formula  space group  theory  remark  E_mix (ref. Cs2CaClI3 and Rb2CaClI3, both Immm) [meV/atom]
CsRbCaClI3  Imm2  HSE06  doubtful: it includes the strain energy of another functional's geometry  0.616